gaseous AsCl2(NEt2), name: dichloro(diethylamino)arsine by binary-encounter-Bethe (BEB) theory on Hartree-Fock orbitals with an ωB97M-V threshold (remark: not checked against measurements) → σ_ion (total, electron impact, 10 eV) 0.168 Å², σ_ion (total, electron impact, 12 eV) 0.667 Å², σ_ion (total, electron impact, 15 eV) 2.62 Å², σ_ion (total, electron impact, 20 eV) 7.52 Å², σ_ion (total, electron impact, 30 eV) 14.7 Å², σ_ion (total, electron impact, 50 eV) 20.7 Å²
gaseous HfCl3(Me-amd), name: trichloro(N,N'-dimethylacetamidinato)hafnium by binary-encounter-Bethe (BEB) theory on Hartree-Fock orbitals with an ωB97M-V threshold (remark: not checked against measurements; Hartree-Fock's electronic state may differ from DFT's) → σ_ion (total, electron impact, 10 eV) 0.201 Å², σ_ion (total, electron impact, 12 eV) 0.556 Å², σ_ion (total, electron impact, 15 eV) 3.02 Å², σ_ion (total, electron impact, 20 eV) 8.72 Å², σ_ion (total, electron impact, 30 eV) 17.1 Å², σ_ion (total, electron impact, 50 eV) 24.1 Å²
gaseous SeH(SiMe3), name: hydrido(trimethylsilyl)selenium by binary-encounter-Bethe (BEB) theory on Hartree-Fock orbitals with an ωB97M-V threshold (remark: not checked against measurements) → σ_ion (total, electron impact, 10 eV) 0.327 Å², σ_ion (total, electron impact, 12 eV) 1.01 Å², σ_ion (total, electron impact, 15 eV) 2.74 Å², σ_ion (total, electron impact, 20 eV) 6.75 Å², σ_ion (total, electron impact, 30 eV) 12.1 Å², σ_ion (total, electron impact, 50 eV) 16.0 Å²
gaseous P(SiH3)2, name: bis(silyl)phosphorus by binary-encounter-Bethe (BEB) theory on Hartree-Fock orbitals with an ωB97M-V threshold (remark: not checked against measurements) → σ_ion (total, electron impact, 10 eV) 0.245 Å², σ_ion (total, electron impact, 12 eV) 0.980 Å², σ_ion (total, electron impact, 15 eV) 2.78 Å², σ_ion (total, electron impact, 20 eV) 6.01 Å², σ_ion (total, electron impact, 30 eV) 10.2 Å², σ_ion (total, electron impact, 50 eV) 12.6 Å²